Sr4Pd3AuZn4 [Pm] by PET-OMat-S (machine-learned potential) => transverse speed of sound in a polycrystal 1.693 km/s, elastic Debye temperature 197.7 K